| formula | space group | system | functional | remark | result |
|---|---|---|---|---|---|
| Cu$_{6}$ZnO$_{8}$ (copper zinc oxide) | Fm$\bar{3}$m | neutral V$_{\mathrm{Zn}}$, Zn-rich | DFT-r2SCAN | ends as Cu on Zn's site beside a vacancy of Cu | Δμ$_{tot}$ -0.4 μ_B |
| SrAu$_{2}$F$_{8}$ (strontium gold fluoride) | I422 | - | DFT-r2SCAN | - | u$_{rms}$,∥c(Sr, 298 K) 0.108 Å; rms displacement of Sr perpendicular to c at 298 K 0.121 Å; u$_{rms}$,∥c(Au, 298 K) 0.129 Å; rms displacement of Au perpendicular to c at 298 K 0.109 Å; u$_{rms}$,∥c(F, 298 K) 0.162 Å; rms displacement of F perpendicular to c at 298 K 0.151 Å |
| UMn$_{2}$Si$_{2}$ (uranium manganese silicide) | I4/mmm | - | DFT-r2SCAN | - | L* value 76; CIELAB a* 1; yellowness (b*) 5; C* (CIELAB color) 5 |
| BaTi$_{4}$Se$_{8}$ (barium titanium selenide) | R$\bar{3}$m | - | DFT-HSE06 | - | magnitude of the largest Ti magnetic moment within atomic spheres 0.80 μ_B |
| Y$_{2}$IrAu$_{3}$Al$_{4}$ intermetallic | P$\bar{4}$m2 | 193Ir Mössbauer spectrum | DFT-r2SCAN | - | Mössbauer quadrupole splitting of iridium -2.47 mm/s; EFG V$_{zz}$ (Ir) -16.0 ×10²¹ V/m²; asymmetry parameter of the electric field gradient at Ir 0.00 |
| CaAg$_{2}$O$_{4}$ (calcium silver oxide) | I4$_{1}$/a | O$_{\mathrm{i}}$, in equilibrium with the phases into which the crystal would decompose | r²SCAN with HSE06 band edges | - | E$_{form}$ at the VBM (q = +1) 1.00 eV |
| Fe$_{3}$Pa(BO$_{3}$)$_{4}$ | P1 | - | r²SCAN+U shifted to the HSE06 gap | - | direct absorption coefficient at 589 nm 8.9 per μm |
| Sc$_{4}$PdPt$_{2}$Zn intermetallic | R$\bar{3}$m | - | DFT-r2SCAN | - | EFG V$_{zz}$ (Pt) 1.73 ×10²¹ V/m²; asymmetry parameter of the electric field gradient at Pt 0.00 |